With ωB97M-V//ωB97X-D3(BJ), we obtain for the gas-phase ion-pair formation e⁻ + TaCl5(thf) → TaCl5⁻ + THF⁺ + e⁻ (thf: tetrahydrofuran) (remark: not checked against measurements) a thermochemical threshold at 0 K of 7.64 eV.

Calculations on the NH2⁺ + SnH2(NH2) + 2e⁻ fragmentation channel of gas-phase SnH2(NH2)2 under electron impact with r²SCAN-D4//ωB97X-D3(BJ) (remark: not checked against measurements) yield a thermochemical threshold at 0 K of 13.94 eV.

With B2GP-PLYP-D3(BJ)//ωB97X-D3(BJ), we obtain for the gas-phase ion-pair formation e⁻ + GeMe(OMe)3 → Ge(OMe)3⁺ + CH3⁻ + e⁻ (remark: not checked against measurements) a thermochemical threshold at 0 K of 10.43 eV.

With r²SCAN-D4//ωB97X-D3(BJ), we obtain for the CN + H⁺ + 2e⁻ channel in the electron ionization of gas-phase HNC (parent molecule: hydrogen isocyanide) a thermochemical threshold at 0 K of 18.30 eV.

With B2GP-PLYP-D3(BJ)//ωB97X-D3(BJ), we obtain for the gas-phase dissociative electron attachment e⁻ + V(OiPr) → V⁻ + OiPr (remark: not checked against measurements) a thermochemical threshold at 0 K of 3.50 eV.

Calculations on the gas-phase dissociative ionization e⁻ + NbO(OMe)2 → Nb(OMe)2⁺ + O + 2 e⁻ with B2GP-PLYP-D3(BJ)//ωB97X-D3(BJ) (remark: not checked against measurements) yield a thermochemical threshold at 0 K of 14.02 eV.

Calculations on the gas-phase dipolar dissociation e⁻ + Ni(C2H4)(CO)2 → Ni(C2H4)(CO)⁻ + CO⁺ + e⁻ with B2GP-PLYP-D3(BJ)//ωB97X-D3(BJ) (remark: not checked against measurements; the double hybrid and the other functionals disagree; spin-contaminated) yield a thermochemical threshold at 0 K of 17.09 eV.

With r²SCAN-D4//ωB97X-D3(BJ), we obtain for the gas-phase electron-impact dissociative ionization e + ClF5 → ClF4⁺ + F + 2e (remark: not checked against measurements) a thermochemical threshold at 0 K of 13.03 eV.